Within detailed balance with unit sticking on rev-vdW-DF2, SiF$_{2}$ adsorbed on δ-Ni$_{2}$Si(100) (b < a < c setting) with Ni termination (remark: this method missed its lab check on binding energies) is found to have a base-10 logarithm of the desorption rate constant in s⁻¹ at 200 °C of -6.3, a base-10 logarithm of the desorption rate constant in s⁻¹ at 300 °C of -2.4 and a base-10 logarithm of the desorption rate constant in s⁻¹ at 400 °C of 0.4.
Within transition-state theory on optB88-vdW//r2SCAN+rVV10, the reaction O-H* + MoO2Cl2 → O-MoOCl2(OH)* on amorphous TiO$_{2}$ with 4.1 OH per 100 Å² of surface (1.46 nm² cell, gas at 10 Pa) (remark: r2SCAN+rVV10 missed its lab check on sticking probabilities; a lower path may exist; one patch of a glass that a learned potential made; with estimated vibrations) is found to have a decadic logarithm of the rate coefficient in s⁻¹ for reaction out of the adsorbed state at 250 °C of 2.2.
Within r2SCAN+rVV10, the reaction [CH3O3S]* + MoCl5 → Cl* + [CH3O3S]MoCl4 at a full inhibitor layer of methanesulfonic acid (bound by MeSO3H + NH2* → CH3SO3* + NH3; 3.4 per nm²), less one molecule per cell, on amorphous Si$_{3}$N$_{4}$ with surface densities of 4.3 NH$_{2}$ and 4.3 NH per nm² (1.16 nm² cell) (remark: not checked against measurements; from a constrained structure, not a true saddle; its edge-sharing tetrahedra may be unusually reactive; one patch of a glass that a learned potential made; the slab has a lower form) is found to have an energy of the transition state with respect to the separated reactants of 2.02 eV and an activation barrier from the adsorbed state of 3.12 eV.
The recoil ejection of Br from the surface of Si(100)-(2×1), with one H on each dimer atom, then modified (H replaced by Br: 3.4 per nm²) (kick along the outward normal to the Br atom, which has 1 Br-Si bond to the surface and is outermost, 1.18 nm² cell at 0 K) was studied in r2SCAN molecular dynamics (remark: this method missed its lab check on differences between elements' cohesive energies), where its threshold recoil energy equals 4.89 eV and its minimum recoil energy for ejection over the removal energy at frozen geometry equals 1.34.
Within rev-vdW-DF2, atomic Cl adlayer on Si-terminated NiSi$_{2}$(111) (1.15 nm² cell) is found to have a φ (coverage 7.8 nm⁻²) of 5.79 eV and a layer-averaged Bader charge of the adsorbates at a surface density of 7.8 nm⁻² of -0.69 e.
the gas-phase dissociative ionization e⁻ + CF3CH=CHCF3 → CF3CHCH + CF3⁺ + 2 e⁻ (parent molecule: (E)-1,1,1,4,4,4-hexafluoro-2-butene) was studied in ωB97M-V//ωB97X-D3(BJ), where its thermochemical onset at 0 K equals 13.63 eV.
Within DFT (r2SCAN), a-Al$_{2}$O$_{3}$/a-InGaZn$_{4}$O$_{7}$ interface with a nearby oxygen vacancy (1.9 Å into the amorphous Al2O3 from interface 1, total charge +2, reaction: H in the O vacancy + H on a nearby anion → the vacancy + H2) (remark: one path at one site in one model; not checked against measurements) is found to have a reverse barrier of 0.51 eV.
Pd on Zr's site in monoclinic ZrO2 (P21/c) (in its lowest form at each charge) was studied in hybrid DFT (HSE06) (remark: the supercell may bias an open shell's anisotropy; not checked against measurements), where its CTL (0/-1) referenced to the valence band edge, cell volume changed hydrostatically by -1.5% equals 2.395 eV, its CTL (0/-1) referenced to the valence band edge, cell volume changed hydrostatically by +1.5% equals 2.228 eV, its Fermi level above E$_{V}$ at which the stable charge state changes between 0 and -1, with -2% biaxial strain in the (001) plane equals 2.637 eV, its Fermi level above E$_{V}$ at which the stable charge state changes between 0 and -1, with +2% biaxial strain in the (001) plane equals 2.025 eV, its ε(0/-1) − E$_{VBM}$ under [100] uniaxial stress at -1% strain equals 2.367 eV and its ε(0/-1) − E$_{VBM}$ under [100] uniaxial stress at +1% strain equals 2.242 eV.
Within LAK on r2SCAN geometries, an O atom (bonded to 1 In and 2 Ga at 1.91 to 2.13 Å) in amorphous In-Ga-Zn oxide (In:Ga:Zn = 2:3:1) (defect-free, quenched sample 1) (remark: such values missed their lab check; a learned potential made the glass) is found to have a C_Q(¹⁷O) of 5.13 MHz.
Within DFT (r2SCAN), Ce-doped tetragonal ZrO$_{2}$ (P42/nmc) with 12.5% of the cation sites substituted (clamped to the polar phase's (001) plane at +2% biaxial strain, in its own lowest orientation, one quasi-random Zr28Ce4O64 cell) (remark: not checked against measurements; the tetragonal cell is distorted, and is tetragonal only on average) is found to have a ⟨ε$_{∞}$⟩ of 5.05.
the reaction cyclo[CH2CH2CH2CHCHCH]* → chd* + H* on Al-terminated γ-TiAl(110) (chd: 1,3-cyclohexadiene) was studied in harmonic transition-state theory on r2SCAN+rVV10//rev-vdW-DF2 (remark: the same calculation in rev-vdW-DF2 missed its lab check on barriers; the slab's lower magnetic state isn't used), where its log₁₀ of the forward rate constant k$_{f}$ (s⁻¹) at 200 °C equals 3.7, its log₁₀ of the forward rate constant k$_{f}$ (s⁻¹) at 300 °C equals 5.4, its log₁₀ of the forward rate constant k$_{f}$ (s⁻¹) at 400 °C equals 6.6 and its log10(k$_{rev}$/s⁻¹) at 300 °C, per site at unit coverages equals 5.4.
Within DFT (r2SCAN), an O atom (bonded to 4 In at 2.08 to 2.21 Å) in In$_{2}$O$_{3}$ in the amorphous state (defect-free, quenched sample 3) (remark: such values missed their lab check; a learned potential made the glass) is found to have a C_Q(¹⁷O) of -1.64 MHz and an asymmetry parameter η of the electric field gradient tensor of 0.88.